Q: What does r2SCAN give for a neutral vacant Te site (site 2 of 2) in Cd2Zn3S3Te2 [R3m, No. 160] (supercell size: 30 atoms, reference: pure elements)?
A: The formation energy is 3.19 eV.